Q: What does transition-state theory on rev-vdW-DF2//r2SCAN+rVV10 give for the reaction O-[C3H9Si]* + TiI4 → O-TiI3* + [C3H9Si]I at a full inhibitor layer of (dimethylamino)trimethylsilane (bound by SiMe3(NMe2) + H* → SiC3H9* + C2H7N; 2.8 per nm²), less one molecule per cell, on non-crystalline SiO₂ with 4.1 surface OH groups per square nanometer (A = 1.45 nm², P = 10 Pa) (remark: not checked against measurements; one patch of a glass that a learned potential made; the slab has a lower form; with estimated vibrations)?
A: The log10 of the net rate per site in s⁻¹, ignoring competing reactions (250 °C) is -18.2, the log10 of the net rate per site in s⁻¹, ignoring competing reactions (400 °C) is -14.4 and the log10 of the net rate per site in s⁻¹, ignoring competing reactions (550 °C) is -11.9.

Task: estimate the transition-state theory on optB88-vdW//r2SCAN+rVV10 result for the reaction MoO2(acac)* + H2 → MoHO(OH)(acac)* on a-Ta₂O₅/O-MoO₂(acac)* with 4.7 OH nm⁻², formed via O-H* + MoO₂(acac)2 → O-MoO₂(acac)* + Hacac (A = 1.27 nm², P = 10 Pa) (remark: not checked against measurements; one patch of a glass that a learned potential made; the precursor's own reaction is doubtful; the product can fall back, so it assumes a further step that takes 1 s; the reference surface relaxed to a lower form; the slab has a lower form; with estimated vibrations).
Answer: log10 of the net rate per site in s⁻¹, ignoring competing reactions (150 °C) -21.6, log10 of the net rate per site in s⁻¹, ignoring competing reactions (250 °C) -19.6, log10 of the net rate per site in s⁻¹, ignoring competing reactions (350 °C) -18.3 and log10 of the net rate per site in s⁻¹, ignoring competing reactions (450 °C) -17.3

Task: estimate the transition-state theory on optB88-vdW//r2SCAN+rVV10 result for the reaction Ru(tmm)(CO)3 → Ru(tmm)(CO)3* (between the inhibitors; Ru(tmm)(CO)3 = tricarbonyl(trimethylenemethane)ruthenium) at a full inhibitor layer of trimethoxy(propyl)silane (bound by Si(nPr)(OMe)3 → SiC6H15O3* + ½ H2; 1.4 per nm²) on bare cobalt(0001) (A = 1.47 nm², P = 10 Pa) (remark: not checked against measurements; from a constrained structure, not a true saddle; the top may be a constrained point on the way into the layer; with estimated vibrations).
Answer: log10 of the net rate per site in s⁻¹, ignoring competing reactions (150 °C) -0.3, log10 of the net rate per site in s⁻¹, ignoring competing reactions (250 °C) -0.4 and log10 of the net rate per site in s⁻¹, ignoring competing reactions (350 °C) -0.4

Task: estimate the transition-state theory on optB88-vdW//r2SCAN+rVV10 result for the reaction MoO2Cl2 → MoO2Cl* + Cl* at a full inhibitor layer of acetylacetone (enol) (bound by Hacac + OH* → C5H7O2* + H2O; 3.3 per nm²), less one molecule per cell, on amorphous HfO2 with 6.7 OH per nm² (1.19 nm² cell, gas at 10 Pa) (remark: not checked against measurements; from a constrained structure, not a true saddle; one patch of a glass that a learned potential made; the inhibitors move aside, over an unknown barrier; the product can fall back, so it assumes a further step that takes 1 s; the top may be a constrained point on the way into the layer; the top of the way in, as none of the reaction's own was located; with estimated vibrations).
Answer: log10 of the net rate per site in s⁻¹, ignoring competing reactions (250 °C) -2.9

Task: estimate the transition-state theory on rev-vdW-DF2//r2SCAN+rVV10 result for the reaction Ru(dmpd)2 → Ru(dmpd)* + dmpd* (Ru(dmpd)2 = bis(2,4-dimethylpentadienyl)ruthenium) at a full inhibitor layer of butanethiol (bound by BuSH → C4H9S* + ½ H2; 6.1 per nm²), less one molecule per cell, on bare copper(111) (A = 1.48 nm², P = 10 Pa) (remark: not checked against measurements; a surface atom is drawn up, over an unknown barrier; from a constrained structure, not a true saddle; its electronic state is in doubt; the final products' energy is unknown; with estimated vibrations).
Answer: log10 of the net rate per site in s⁻¹, ignoring competing reactions (150 °C) -54.1, log10 of the net rate per site in s⁻¹, ignoring competing reactions (250 °C) -43.9 and log10 of the net rate per site in s⁻¹, ignoring competing reactions (350 °C) -37.0

Task: estimate the transition-state theory on optB88-vdW//r2SCAN+rVV10 result for the reaction AlMe2(OiPr) → AlC4H10O* + CH3* (AlMe2(OiPr) = isopropoxodimethylaluminium) at a full inhibitor layer of aniline (bound by aniline → C6H6N* + ½ H2; 2.7 per nm²), less one molecule per cell, on bare tungsten(110) (A = 1.48 nm², P = 10 Pa) (remark: not checked against measurements; the product can fall back, so it assumes a further step that takes 1 s; with estimated vibrations).
Answer: log10 of the net rate per site in s⁻¹, ignoring competing reactions (150 °C) 2.1, log10 of the net rate per site in s⁻¹, ignoring competing reactions (250 °C) 1.7 and log10 of the net rate per site in s⁻¹, ignoring competing reactions (350 °C) 0.8

Q: What does transition-state theory on rev-vdW-DF2//r2SCAN+rVV10 give for the reaction [C11H19O2]* + Ru(tmm)(CO)3 → [C11H19O2]Ru(tmm)(CO)2* + CO (Ru(tmm)(CO)3 = tricarbonyl(trimethylenemethane)ruthenium) at a full inhibitor layer of 2,2,6,6-tetramethyl-3,5-heptanedione (enol) (bound by Hthd → C11H19O2* + ½ H2; 1.7 per nm²), less one molecule per cell, on pristine TiN(100) (A = 1.78 nm², P = 10 Pa) (remark: not checked against measurements; a lower path may exist; a structure isn't fully relaxed; from a constrained structure, not a true saddle; its electronic state is in doubt; the final products' energy is unknown; with estimated vibrations)?
A: The log10 of the net rate per site in s⁻¹, ignoring competing reactions (150 °C) is -36.9, the log10 of the net rate per site in s⁻¹, ignoring competing reactions (250 °C) is -30.4 and the log10 of the net rate per site in s⁻¹, ignoring competing reactions (350 °C) is -25.9.

Q: What does transition-state theory on r2SCAN+rVV10 give for the reaction C6H11* + H2O → C6H12O + H* at a full inhibitor layer of 3-hexyne (bound by hexyne + H* → C6H11*; 2.8 per nm²) on (0001) surface of wurtzite CoO bearing 5.7 bridging OH groups per square nanometre, representing cobalt native oxide (A = 1.40 nm², P = 10 Pa) (remark: this method missed its lab check on layers' densities and losses; a higher saddle may lie on the way; a lower path may exist; includes a rearrangement of the surface; with estimated vibrations)?
A: The log10 of the net rate per site in s⁻¹, ignoring competing reactions (150 °C) is -14.2, the log10 of the net rate per site in s⁻¹, ignoring competing reactions (250 °C) is -11.3, the log10 of the net rate per site in s⁻¹, ignoring competing reactions (350 °C) is -9.4 and the log10 of the net rate per site in s⁻¹, ignoring competing reactions (450 °C) is -8.0.

Q: What does transition-state theory on rev-vdW-DF2//r2SCAN+rVV10 give for the reaction CH3S* → CH3* + S* at a full inhibitor layer of methanethiol (bound by MeSH → CH3S* + ½ H2; 6.3 per nm²) on bare ruthenium(0001) (1.57 nm² periodic slab model) (remark: r2SCAN+rVV10 missed its lab check on layers' densities and losses; the product can fall back, so it assumes a further step that takes 1 s; the products may lie far above their lowest places; with estimated vibrations)?
A: The log10 of the net rate per site in s⁻¹, ignoring competing reactions (150 °C) is 0.4, the log10 of the net rate per site in s⁻¹, ignoring competing reactions (350 °C) is 0.0 and the log10 of the net rate per site in s⁻¹, ignoring competing reactions (450 °C) is -0.1.

Task: estimate the transition-state theory on r2SCAN+rVV10 result for the reaction MoF5* + H2 → MoHF4* + HF on native Mo oxide modelled as amorphous MoO₃ at an OH density of 4.1 nm⁻², after the reaction O-H* + MoF₆ → O-MoF₅* + HF (A = 1.46 nm², P = 10 Pa) (remark: not checked against measurements; from a constrained structure, not a true saddle; one patch of a glass that a learned potential made; the precursor's own reaction is doubtful; with estimated vibrations).
Answer: log10 of the net rate per site in s⁻¹, ignoring competing reactions (150 °C) -13.2, log10 of the net rate per site in s⁻¹, ignoring competing reactions (250 °C) -10.0, log10 of the net rate per site in s⁻¹, ignoring competing reactions (350 °C) -7.7 and log10 of the net rate per site in s⁻¹, ignoring competing reactions (450 °C) -6.1

Q: What does transition-state theory on rev-vdW-DF2//r2SCAN+rVV10 give for the reaction [C4H9O3P]H* + HfCl4 → [C4H9O3P]HfCl3* + HCl at a full inhibitor layer of butylphosphonic acid (bound by BuPO3H2 → PC4H10O3* + ½ H2; 5.2 per nm²), less one molecule per cell, on bare cubic TaN(100), distorted (A = 1.54 nm², P = 10 Pa) (remark: not checked against measurements; from a constrained structure, not a true saddle; its electronic state is in doubt; the ideal slab's distortion is peculiar to this cell; the reference layer relaxed to a lower form; with estimated vibrations)?
A: The log10 of the net rate per site in s⁻¹, ignoring competing reactions (150 °C) is -20.9, the log10 of the net rate per site in s⁻¹, ignoring competing reactions (250 °C) is -17.1 and the log10 of the net rate per site in s⁻¹, ignoring competing reactions (350 °C) is -14.5.

Task: estimate the transition-state theory on HSE06-D3(BJ)//r2SCAN+rVV10 result for the reaction O-H* + WOCl4 → O-WOCl3* + HCl at a full inhibitor layer of aniline (bound by aniline + OH* → C6H6N* + H2O; 4.5 per nm²), less one molecule per cell, on non-crystalline Al₂O₃ with 7.2 surface OH groups per square nanometer (A = 1.11 nm², P = 10 Pa) (remark: not checked against measurements; from a constrained structure, not a true saddle; its electronic state is in doubt; one patch of a glass that a learned potential made; the slab has a lower form; the true top may be higher; with estimated vibrations).
Answer: log10 of the net rate per site in s⁻¹, ignoring competing reactions (250 °C) -13.0, log10 of the net rate per site in s⁻¹, ignoring competing reactions (400 °C) -10.3 and log10 of the net rate per site in s⁻¹, ignoring competing reactions (550 °C) -8.5

Task: estimate the transition-state theory on r2SCAN+rVV10 result for the reaction MoF6 → MoF4* + F* + F* at a full inhibitor layer of acetic acid (bound by AcOH → C2H3O* + O* + ½ H2; 3.9 per nm²) on bare molybdenum(110) (A = 1.54 nm², P = 10 Pa) (remark: not checked against measurements; the adsorbed precursor is ionized, so this holds only at about one per cell; the product can fall back, so it assumes a further step that takes 1 s; with estimated vibrations).
Answer: log10 of the net rate per site in s⁻¹, ignoring competing reactions (250 °C) 4.2, log10 of the net rate per site in s⁻¹, ignoring competing reactions (400 °C) 3.0 and log10 of the net rate per site in s⁻¹, ignoring competing reactions (550 °C) 0.3

Q: What does transition-state theory on optB88-vdW//r2SCAN+rVV10 give for the reaction Ru(dmpd)* + H2 → RuH* + Hdmpd on β-Si3N4(0001) with 6.0 OH and 6.0 NH per nm², carrying the product of O-H* + Ru(dmpd)2 → O-Ru(dmpd)* + Hdmpd (1.50 nm² cell, gas at 10 Pa) (remark: not checked against measurements; a spin crossing wasn't calculated; the precursor's own reaction is doubtful; the product can fall back, so it assumes a further step that takes 1 s; the saddle may be that of another motion; the slab has a lower form)?
A: The log10 of the net rate per site in s⁻¹, ignoring competing reactions (150 °C) is -11.2, the log10 of the net rate per site in s⁻¹, ignoring competing reactions (250 °C) is -11.1, the log10 of the net rate per site in s⁻¹, ignoring competing reactions (350 °C) is -11.1 and the log10 of the net rate per site in s⁻¹, ignoring competing reactions (450 °C) is -10.5.

Q: What does transition-state theory on rev-vdW-DF2//r2SCAN+rVV10 give for the reaction Ru(tmm)(CO)3 → Ru(tmm)(CO)2* + CO (Ru(tmm)(CO)3 = tricarbonyl(trimethylenemethane)ruthenium) at a full inhibitor layer of butanethiol (bound by BuSH + OH* → C4H9S* + H2O; 5.8 per nm²) on hexagonal La₂O₃(0001) surface with a hydroxyl density of 10.0 OH/nm² (A = 1.20 nm², P = 10 Pa) (remark: not checked against measurements; from a constrained structure, not a true saddle; the final products' energy is unknown; the slab has a lower form; the surface has many forms, and lower ones may exist; with estimated vibrations)?
A: The log10 of the net rate per site in s⁻¹, ignoring competing reactions (150 °C) is -99.1, the log10 of the net rate per site in s⁻¹, ignoring competing reactions (250 °C) is -80.4 and the log10 of the net rate per site in s⁻¹, ignoring competing reactions (350 °C) is -67.7.

Task: estimate the transition-state theory on rev-vdW-DF2//r2SCAN+rVV10 result for the reaction [C4H9O3P]H* + MoO2Cl2 → [C4H9O3P]MoO2Cl* + HCl at a full inhibitor layer of butylphosphonic acid (bound by BuPO3H2 + OH* → PC4H10O3* + H2O; 1.4 per nm²) on amorphous WO3 with 4.1 OH per nm² (a model of tungsten's native oxide) (1.46 nm² cell, gas at 10 Pa) (remark: not checked against measurements; one patch of a glass that a learned potential made; with estimated vibrations).
Answer: log10 of the net rate per site in s⁻¹, ignoring competing reactions (250 °C) -0.6, log10 of the net rate per site in s⁻¹, ignoring competing reactions (400 °C) -0.7 and log10 of the net rate per site in s⁻¹, ignoring competing reactions (550 °C) -0.7

Q: What does transition-state theory on rev-vdW-DF2//r2SCAN+rVV10 give for the reaction Ge-H* + Ru(EtCp)2 → Ge-Ru(EtCp)* + EtCpH (Ru(EtCp)2 = bis(ethylcyclopentadienyl)ruthenium) at a full inhibitor layer of (dimethylamino)trimethylsilane (bound by SiMe3(NMe2) + H* → SiC3H9* + C2H7N; 3.3 per nm²), less one molecule per cell, on OH/H-terminated Si₀.₅Ge₀.₅(100) (Si-OH and Ge-H on every dimer, alternating from side to side along the row) (A = 1.22 nm², P = 10 Pa) (remark: not checked against measurements; a higher saddle may lie on the way; from a constrained structure, not a true saddle; one random arrangement of the alloy; the separated products may be too high; with estimated vibrations)?
A: The log10 of the net rate per site in s⁻¹, ignoring competing reactions (150 °C) is -35.0, the log10 of the net rate per site in s⁻¹, ignoring competing reactions (250 °C) is -28.5 and the log10 of the net rate per site in s⁻¹, ignoring competing reactions (350 °C) is -24.0.